tetragonal Ga2ZnV (space group I-4m2)
functional: PBEsol
lowest q = 0 optical phonon frequency ν_opt (minus sign if imaginary): 120.8 cm-1

tetragonal CoRh2Si (space group I4/mmm)
functional: LDA
lowest q = 0 optical phonon frequency ν_opt (minus sign if imaginary): 108.7 cm-1

tetragonal Ag2CoSc3 (space group P4/mmm)
functional: MACE-MPA-0 (machine-learned potential)
lowest q = 0 optical phonon frequency ν_opt (minus sign if imaginary): 69.36 cm-1

orthorhombic SnH3Br (space group Cmc21)
functional: rVV10
lowest q = 0 optical phonon frequency ν_opt (minus sign if imaginary): 28.61 cm-1

tetragonal Ga5CoU (space group P4/mmm), under uniaxial strain of +2% in the [001] direction
functional: r2SCAN
lowest q = 0 optical phonon frequency ν_opt (minus sign if imaginary): 104.3 cm-1

tetragonal PtCo (space group P4/nmm)
functional: r2SCAN
lowest q = 0 optical phonon frequency ν_opt (minus sign if imaginary): 83.19 cm-1

hexagonal FeNb6Sb2 (space group P-62m)
functional: HSE06
lowest q = 0 optical phonon frequency ν_opt (minus sign if imaginary): 65.12 cm-1

orthorhombic C4H10N2O4 (space group P212121)
functional: PET-MAD-S 1.6+D3(BJ) (machine-learned potential)
lowest q = 0 optical phonon frequency ν_opt (minus sign if imaginary): 53.05 cm-1

monoclinic Cu2Ag3Ir2 (space group C2/m)
functional: MACE-MPA-0 (machine-learned potential)
lowest q = 0 optical phonon frequency ν_opt (minus sign if imaginary): 67.78 cm-1

monoclinic SbO2IF8 (space group P21/c), at 4 GPa
functional: PET-MAD-S 1.6+D3(BJ) (machine-learned potential)
lowest q = 0 optical phonon frequency ν_opt (minus sign if imaginary): 55.97 cm-1

monoclinic Pt2Pd2Rh (space group C2/m)
functional: MACE-MPA-0 (machine-learned potential)
lowest q = 0 optical phonon frequency ν_opt (minus sign if imaginary): 96.48 cm-1

orthorhombic InAlGa4N6 (space group Cmmm), under uniaxial strain of -0.8% in the [001] direction
functional: HSE06
lowest q = 0 optical phonon frequency ν_opt (minus sign if imaginary): 114.1 cm-1

Ba2CuO2F (space group R-3m)
functional: PBEsol
lowest q = 0 optical phonon frequency ν_opt (minus sign if imaginary): 45.28 cm-1
one-third of the trace of the high-frequency dielectric tensor: 3.748
zero-frequency electronic refractive index (directional average): 1.936
birefringence Δn (n_e − n_o): -0.137

tetragonal In3CuSb2S2 (space group P-4m2)
functional: PET-OMAD-S (machine-learned potential)
lowest q = 0 optical phonon frequency ν_opt (minus sign if imaginary): 29.16 cm-1

tetragonal CuLi5O2Te (space group P4/mmm)
functional: MACE-MPA-0 (machine-learned potential)
lowest q = 0 optical phonon frequency ν_opt (minus sign if imaginary): 108.3 cm-1

orthorhombic CuAgNi4 (space group Amm2)
functional: PET-OMat-S (machine-learned potential)
lowest q = 0 optical phonon frequency ν_opt (minus sign if imaginary): 117.3 cm-1

orthorhombic CoLaH5 (space group Immm)
functional: PET-OMat-S (machine-learned potential)
lowest q = 0 optical phonon frequency ν_opt (minus sign if imaginary): 120.4 cm-1

tetragonal Pd4Sr2As3 (space group I-4m2)
functional: PET-OMat-S (machine-learned potential)
lowest q = 0 optical phonon frequency ν_opt (minus sign if imaginary): 54.58 cm-1

triclinic C5H10N2NiO8 (space group P-1)
functional: BEEF-vdW
lowest q = 0 optical phonon frequency ν_opt (minus sign if imaginary): 45.72 cm-1

rhombohedral ordered InO3Br0.5Cl0.5 (space group R3m)
functional: MACE-MPA-0 (machine-learned potential)
lowest q = 0 optical phonon frequency ν_opt (minus sign if imaginary): -63.28 cm-1

tetragonal FePd2Co2 (space group I4mm)
functional: EAM (force field)
lowest q = 0 optical phonon frequency ν_opt (minus sign if imaginary): 102.1 cm-1

AuSbTe (space group C2/c)
functional: PET-OMAD-S (machine-learned potential)
remark: doubtful: it relaxed to a cell whose proportions differ from the given one's by over 8%
lowest q = 0 optical phonon frequency ν_opt (minus sign if imaginary): 35.14 cm-1

triclinic SnPbGePAs (space group P1)
functional: HSE06
lowest q = 0 optical phonon frequency ν_opt (minus sign if imaginary): 54.73 cm-1

rhombohedral CuK4Cl5 (space group R3m)
functional: MACE-MPA-0 (machine-learned potential)
lowest q = 0 optical phonon frequency ν_opt (minus sign if imaginary): -120.6 cm-1